Within r2SCAN, Ta₄Mg₅O₁₅ [#1] is found to have a computed bandgap of 4.5 eV.

Within PBEsol, a V₅B₁₂(0001) slab [#191] is found to have a WF of 6.5 eV.

Ta₂Sc₅N₈ [#12] was studied in a learned potential, on a structure that the potential relaxed and DFT didn't, where its volume of the MLFF-optimized structure without DFT optimization equals 11.64 Å3/atom, its formation energy from a machine-learning potential on its own relaxed structure without DFT relaxation equals -1.779 eV atom⁻¹ and its ΔE_MLIP vs. competing phases (MLIP-relaxed, not DFT-relaxed) equals 41 meV per atom.

Within HSE06, Hg36O35(O3) [P1] is found to have an average volume per atom of 18 Å3/atom.